Computed values

An O atom (bonded to 2 Al at 1.77 to 1.90 Å and 1 In at 2.11 Å; 1.6 Å from the defect's centre; 0.7 Å into the amorphous Al2O3 from the interface) at an O vacancy (charge +2; 1.2 Å into the amorphous Al2O3 from the interface) in a stack of a-Al$_{2}$O$_{3}$ on bixbyite-type In$_{2}$O$_{3}$(001) was studied in r2SCAN ΔSCF on HSE06 geometries (remark: atoms' shifts narrowly missed their lab check; one small model of the interface; includes this model's interface dipole), where its core-level O 1s binding-energy shift (relative to the mean line inside the bixbyite In2O3 without the defect) equals 1.94 eV.

An O atom (bonded to 3 In; 2.64 Å from the defect) at an O vacancy holding one H (charge +1; as H on metal; the missing O was bonded to 1 In and 2 Ga; nearest metals Ga at 1.8 Å, In at 2.3 Å, Ga at 2.7 Å, In at 3.6 Å and In at 3.6 Å) in amorphous In-Ga-Zn oxide (In:Ga:Zn = 4:1:1) was studied in HSE06 on r2SCAN geometries (remark: such values missed their lab check; a learned potential made the glass), where its electric quadrupole coupling constant C_Q of the O-17 nucleus equals 5.64 MHz.

The reaction Ta(NMe2)5 → Ta(NMe2)4* + NMe2* (dissociative adsorption) on clean Ru(0001) (surface supercell of 1.01 nm²) was studied in rev-vdW-DF2//r2SCAN+rVV10 (remark: not checked against measurements), where its adsorption energy before reaction, E(adsorbed) − E(separated) equals -1.64 eV and its reaction energy at the most stable site found, from separated reactants to product equals -2.97 eV.

Within rev-vdW-DF2, iPr-dad adsorbed on Si-terminated NiSi2(111) (iPr-dad: 1,4-diisopropyl-1,4-diazabutadiene) is found to have a vibrational zero-point energy change accompanying adsorption of 0.05 eV, a Bader charge on the adsorbate (net) of -1.41 e, a work function shift on adsorption at 1 adsorbate per 1.54 nm² of -0.55 eV and a maximum harmonic vibrational wavenumber of the adsorbate of 3026 cm-1.

The reaction O(surface) + 1/2 S2(g) → S(surface) + 1/2 O2(g) on rearranged form of bare β-Ga2O3(010), after replacing 2.9 O per nm² by S (cell area 1.37 nm²) was studied in r2SCAN+rVV10 (remark: not checked against measurements), where its integral reaction energy at this coverage, averaged from zero coverage equals 0.43 eV.

Within r2SCAN, a defect pair of C incorporated on the Si sublattice and O incorporated on the N sublattice (CSi–ON) in beta-Si$_{3}$N$_{4}$ (space group P6$_{3}$/m, hexagonal) (charge +1, Cs symmetry, local vibrational mode: the 2nd highest of 3) is found to have an ω$_{harm}$ of 1209 cm-1 and an ω$_{harm}$ (¹²C → ¹³C at the defect's C) of 1181 cm-1.

Within LAK + defect scattering theory, the N interstitial (N$_{\mathrm{i}}$) in orthorhombic HfSi (space group Pnma, orthorhombic) (remark: not checked against measurements; only the initial slope, as a whole at.% may add far less; spin-orbit coupling would change it) is found to have a Δρ$_{0}$,avg/c in the dilute limit of 71.2 μΩ cm per at.%.

Er incorporated on the Zn sublattice (ErZn) in ZnO (charge state +1, free-carrier scattering neglected, defect concentration 1 × 10²⁰ cm⁻³, directionally averaged) was studied in r2SCAN + T-matrix and Boltzmann transport (remark: this method missed its lab check on dopants that give free carriers; the defect's scattering is probably a little low), where its lattice contribution to thermal conductivity at room temperature including boundary scattering with L$_{b}$ = 20 nm equals 9.22 W m-1 K-1, its lattice contribution to thermal conductivity at room temperature including boundary scattering with L$_{b}$ = 100 nm equals 15.6 W m-1 K-1 and its lattice contribution to thermal conductivity at room temperature including boundary scattering with L$_{b}$ = 1000 nm equals 21.3 W m-1 K-1.

Within r2SCAN-D4//ωB97X-D3(BJ), the gas-phase dissociative ionization e⁻ + Ta(OMe)2 → Ta(OMe)⁺ + OCH3 + 2 e⁻ (remark: not checked against measurements; a ground state's spin is unsure) is found to have a thermodynamic energy threshold E$_{thr}$ at 0 K of 11.76 eV.

the hydrolysis of the Si–H bond of the silicon cluster model SiH(SiH$_{3}$)$_{2}$-H in water (alt. to lowest path found, direct mechanism with no adduct intermediate, pure H₂O, 4 additional explicit H₂O) was studied in ωB97M-V/C-PCM//B3LYP-D4 (remark: this method missed its lab check), where its ΔG‡ at 25 °C (maximum rise in G from the reactants or any prior minimum) equals 142.9 kJ mol⁻¹.

The reaction O-H* + CoCp2 → O-Co(C5H5)* + CpH (CoCp2 = bis(cyclopentadienyl)cobalt) on model native oxide of Cu: Cu$_{2}$O(100), bridging OH coverage 5.6 per nm² (1.43 nm² supercell, gas pressure 10 Pa) was studied in transition-state theory on rev-vdW-DF2//r2SCAN+rVV10 (remark: not checked against measurements; its electronic state is in doubt), where its log10 of the first-order rate constant for desorption of the gaseous product in s⁻¹ at 250 °C equals 12.7.

A Ga atom (bonded to 4 O; 2.60 Å from the defect) at an O vacancy (charge 0; the missing O was bonded to 1 In, 1 Ga and 1 Zn; nearest metals Zn at 2.2 Å, In at 2.2 Å, Ga at 2.6 Å, Zn at 3.2 Å and Zn at 3.3 Å) in low-density non-crystalline InGaZnO$_{4}$ (mass density 5.53 g/cm³) was studied in r2SCAN (remark: such values missed their lab check; a learned potential made the glass; it may ionize in a larger cell), where its ⁷¹Ga quadrupolar coupling constant C_Q equals 19.7 MHz and its electric field gradient asymmetry parameter equals 0.86.